Calculated properties

Task: estimate the rev-vdW-DF2 result for MoF₂ on Mo(110) with 8.0 preadsorbed N atoms per nm² (supercell area of 1.12 nm²) (remark: the surface itself rearranges).
Answer: nearest-neighbor distance from adsorbate Mo to surface Mo 2.71 angstrom, minimum bond length from adsorbed-species fluorine to surface molybdenum 2.02 angstrom and largest Mo-F bond length inside the adsorbate 2.21 angstrom

Q: What does rev-vdW-DF2 give for adsorbed MoO₂(NH₂)Br₂ on β-phase Mo₂N(001) with a mixed Mo–N termination?
A: The nearest-neighbor distance from adsorbate Mo to surface Mo is 2.73 angstrom, the minimum bond length from adsorbed-species bromine to surface molybdenum is 2.57 angstrom, the minimum bond length from adsorbed-species nitrogen to surface molybdenum is 2.12 angstrom, the minimum bond length from adsorbed-species oxygen to surface molybdenum is 1.93 angstrom, the largest Mo-Br bond length inside the adsorbate is 2.90 angstrom and the internal Mo-N bond length of the adsorbate is 2.16 angstrom.